Simulation summary

Within GGA-PBEsol, Ag5 Se6 Sn1 (C2/m) is found to have a K0 of 64 GPa.
Within HSE, ordered In0.2Al0.8P0.4As0.6(010) surface (Cm) (film 4.0 angstroms in thickness) is found to have a calculated smallest valence-to-conduction band gap at the same k-point of 2.867 eV.